diamond (carbon), interstitial O atom, neutral
functional: PBEsol
remark: from a small supercell, whose images affect the defect strongly
on-site spring constant k_min of oxygen in the most compliant direction: 5.1 eV/Å²
intermediate principal value of the onsite force-constant tensor Φii of the oxygen atom: 30.8 eV/Å²
O self-force constant along the stiffest principal axis: 142 eV/Å²

InP (indium(III) phosphide), interstitial O atom, neutral
functional: PBEsol
remark: rough, as an atom is too loosely held to be harmonic
on-site spring constant k_min of oxygen in the most compliant direction: 0.8 eV/Å²
intermediate principal value of the onsite force-constant tensor Φii of the oxygen atom: 4.1 eV/Å²
O self-force constant along the stiffest principal axis: 40.1 eV/Å²

BN (boron nitride) (F-43m), O incorporated on the N sublattice, charge +1
functional: PBEsol
on-site IFC of O (isotropic): 22.5 eV/Å²

cubic boron monoarsenide, O incorporated on the As sublattice, charge +1, O relaxed off the site
functional: HSE06
remark: from a small supercell, whose images affect the defect strongly
on-site spring constant k_min of oxygen in the most compliant direction: 5.9 eV/Å²
intermediate principal value of the onsite force-constant tensor Φii of the oxygen atom: 11.2 eV/Å²
O self-force constant along the stiffest principal axis: 28.7 eV/Å²

zinc blende boron monophosphide, O incorporated on the P sublattice, neutral, 1 unpaired electron
functional: HSE06
remark: from a small supercell, whose images affect the defect strongly
on-site spring constant k_min of oxygen in the most compliant direction: 9.5 eV/Å²
intermediate principal value of the onsite force-constant tensor Φii of the oxygen atom: 16.5 eV/Å²
O self-force constant along the stiffest principal axis: 16.5 eV/Å²

ZnInGaO4 (IGZO) (R3m), ordered model, (1 Ga + 3 Zn)-coordinated O site
functional: PBEsol
on-site spring constant k_min of oxygen in the most compliant direction: 12.5 eV/Å²
intermediate principal value of the onsite force-constant tensor Φii of the oxygen atom: 12.5 eV/Å²
O self-force constant along the stiffest principal axis: 12.8 eV/Å²

GaAs (gallium(III) arsenide), O incorporated on the As sublattice, charge +1
functional: PBEsol
on-site spring constant k_min of oxygen in the most compliant direction: 3.3 eV/Å²
intermediate principal value of the onsite force-constant tensor Φii of the oxygen atom: 9.8 eV/Å²
O self-force constant along the stiffest principal axis: 9.8 eV/Å²

GaP (gallium(III) phosphide), interstitial O atom, neutral
functional: HSE06
remark: rough, as an atom is too loosely held to be harmonic
on-site spring constant k_min of oxygen in the most compliant direction: 1.0 eV/Å²
intermediate principal value of the onsite force-constant tensor Φii of the oxygen atom: 4.5 eV/Å²
O self-force constant along the stiffest principal axis: 51.9 eV/Å²

ZnO (zinc(II) oxide)
functional: PBEsol
on-site spring constant k_min of oxygen in the most compliant direction: 12.1 eV/Å²
intermediate principal value of the onsite force-constant tensor Φii of the oxygen atom: 12.6 eV/Å²
O self-force constant along the stiffest principal axis: 12.6 eV/Å²

GaN (gallium(III) nitride), O incorporated on the N sublattice, charge +1
functional: HSE06
on-site spring constant k_min of oxygen in the most compliant direction: 10.9 eV/Å²
intermediate principal value of the onsite force-constant tensor Φii of the oxygen atom: 11.2 eV/Å²
O self-force constant along the stiffest principal axis: 11.2 eV/Å²

wurtzite AlN (P63mc), interstitial O, charge +1, 1 unpaired electron
functional: r2SCAN
on-site spring constant k_min of oxygen in the most compliant direction: 3.6 eV/Å²
intermediate principal value of the onsite force-constant tensor Φii of the oxygen atom: 21.8 eV/Å²
O self-force constant along the stiffest principal axis: 40.6 eV/Å²

4H-carborundum (P63mc), O incorporated on the C sublattice, 4H polytype, hexagonal (h) C site, charge +1, 1 unpaired electron
functional: PBEsol
remark: from a small supercell, whose images affect the defect strongly
on-site spring constant k_min of oxygen in the most compliant direction: 4.3 eV/Å²
intermediate principal value of the onsite force-constant tensor Φii of the oxygen atom: 10.3 eV/Å²
O self-force constant along the stiffest principal axis: 11.1 eV/Å²